First-principles data

ωB97X-D3(BJ) run on gaseous MoF2(NH2), name: amidodifluoromolybdenum finished: zero-point energy EZP = 0.794 eV, lowest harmonic vibrational frequency = 150 cm^-1, highest harmonic frequency ω_max = 3648 cm^-1
ωB97X-D3(BJ) run on gaseous SiH3(tBu), name: (tert-butyl)silane finished: zero-point energy EZP = 4.003 eV
ωB97X-D3(BJ) run on gaseous GeF3Cl⁻, doublet, anion of: chlorotrifluorogermane finished: zero-point energy EZP = 0.187 eV, lowest harmonic vibrational frequency = 102 cm^-1, highest harmonic frequency ω_max = 641 cm^-1
ωB97X-D3(BJ) run on gaseous CoCl2(C2H4), name: dichloro(ethylene)cobalt finished: zero-point energy EZP = 1.522 eV
ωB97X-D3(BJ) run on gaseous GaHMeCl⁺, doublet, cation of: chlorohydrido(methyl)gallium finished: zero-point energy EZP = 1.137 eV, lowest harmonic vibrational frequency = 24 cm^-1, highest harmonic frequency ω_max = 3260 cm^-1
ωB97X-D3(BJ) run on gaseous BaF⁺, singlet, cation of: barium monofluoride finished: zero-point energy EZP = 0.033 eV, ω_harm = 540 cm^-1
ωB97X-D3(BJ) run on gaseous Fe(PF3)2⁺, quartet, cation of: bis(trifluorophosphine)iron finished: zero-point energy EZP = 0.588 eV
ωB97X-D3(BJ) run on gaseous AlCl2, name: aluminium dichloride finished: zero-point energy EZP = 0.075 eV